DFT results

aqueous cleavage of the Si-O bond of Si(OH)3-OC2H5 (a cluster model of deposited SiO2) by water, associative reaction in pure water with 3 more waters included explicitly by ωB97M-V/SMD//B3LYP-D4 (remark: this method missed its lab check) -> electronic energy of the third intermediate (an adduct) with respect to the isolated reactants -9.7 kJ/mol, ΔEel(separated reactants → TS4, Si–O scission) -8.1 kJ/mol, ΔE_elec of the product complex vs. separated reactants -43.3 kJ/mol
MoO₂Br₂* → MoOBr₂* + O* on Mo(321) precovered with 5.4 Al/nm², A = 1.11 nm² by r2SCAN+rVV10//rev-vdW-DF2 (remark: the same calculation in rev-vdW-DF2 missed its lab check on clean surfaces' barriers) -> ETS − E(gas-phase reactant) -5.42 eV, ETS(covered) − ETS(clean), both relative to the gas phase 1.54 eV